## SrZnO2 (R-3m)
MACE-MPA-0 (machine-learned potential) results
compression modulus: 61 GPa

## MnS (I4̄m2)
PET-OMat-S (machine-learned potential) results
remark: doubtful
compression modulus: 56 GPa
measured: MnS (alabandite, Fm-3m): bulk modulus 72 GPa (powder, isothermal, static compression)

## Pd5P (C2/m)
MACE-MPA-0 (machine-learned potential) results
compression modulus: 134 GPa

## Pt₆Co₅Mo (Immm)
SevenNet-l3i5 (machine-learned potential) results
compression modulus: 213 GPa

## Ti2N2Te (P-3m1)
DFT-r2SCAN results
compression modulus: 128 GPa

## Ga₂NbTa₂ (P4/mbm)
DFT-r2SCAN results
compression modulus: 193 GPa

## CsPH (P1)
DFT-HSE06 results
compression modulus: 9 GPa

## TiAl₂MgO₆ (P3̄m1)
rigid-ion Morse (force field) results
compression modulus: 143 GPa